C1 N4 Na4 Si1 (space group No. 12) by DFT-LDA (remark: doubtful: it includes the strain energy of another functional's geometry) → formation energy per atom -0.45 eV per atom
Al2CO (space group R-3m), +2.25% biaxial strain in the (10-10) plane by GGA-PBEsol → strain energy Es 12.52 meV/atom, mean in-plane stress σ∥ (positive = tensile) 8.771 GPa
NbRh2 (space group P63/mmc) by SevenNet-0 (machine-learned potential) → elastic tensor component C44 13.58 GPa, νH 0.448, speed of sound (longitudinal, polycrystalline) 4.946 km/s, polycrystalline transverse sound velocity 1.514 km/s, Debye temperature from elastic wave velocities 205.6 K
In2 Mg1 S4 (space group No. 82) by DFT-LDA → electron effective mass m* 0.20 m_e
RbMgH2F (space group P4/mmm) by GGA-PBEsol → calculated smallest direct gap 3.681 eV
Co6 Cr1 Mo2 Zn3 (space group No. 65) by BLYP (remark: doubtful: it includes the strain energy of another functional's geometry) → formation energy per atom 0.06 eV per atom
F1 Mn1 Se1 (space group No. 156), +1.5% shear strain between [11-20] and [1-100] by HSEsol → calculated band gap 0.00 eV
Cu2 In3 (space group No. 164), on the lattice of Pd2In3 by WC → D(E) averaged from about 0.2 eV below to about 0.2 eV above EF 0.413 states/eV per atom
ZrO2 (space group P42/nmc), +1.5% shear strain between [100] and [001] by HSE → calculated smallest direct gap 5.775 eV; vs measured: ZrO2 (tetragonal, P42/nmc): smallest direct gap = 5.87 eV (film, nanostructure, 5 nm layers in Al2O3 nanolaminate, Al2O3 absorption subtracted, optical transmission and reflection)
Nb3Ru2Mo2 (space group R-3m) by SG4 → cell volume per atom 15.6 A^3/atom
As1 Cu1 Na2 (space group No. 63), -2% uniaxial strain along [001] by HSE → calculated smallest direct gap 1.423 eV, strain energy Es 1.326 meV/atom, uniaxial stress σ (positive in tension) -1.026 GPa
Pt1 Ta3 (space group No. 223) by MACE-MPA-0 (machine-learned potential) → Voigt–Reuss–Hill shear modulus 105.2 GPa, isotropic Young's modulus in the Voigt–Reuss–Hill (VRH) scheme 282.9 GPa, elastic tensor component C11 493.6 GPa, elastic tensor component C12 210.6 GPa, elastic tensor component C44 86.06 GPa, νH 0.345
Pt1 Rh1 (space group No. 166) by HSE → D(E) averaged from about 0.2 eV below to about 0.2 eV above EF 1.082 states/eV per atom, mean carrier speed at the Fermi energy 6.108 10⁵ m/s
C1 Cl1 F3 (space group No. 36) by r2SCAN+D3(BJ)-ATM → cell volume per atom 16.1 A^3/atom
ordered PbGe0.5Sn0.5 (space group No. 156), -2.4% biaxial strain in the (0001) plane by r²SCAN → lowest Γ-point phonon frequency excluding acoustic modes (imaginary reported as negative) 19.61 cm-1
Pb7 Si4 Sn1 (space group No. 1) by N12-SX → calculated band gap 0.00 eV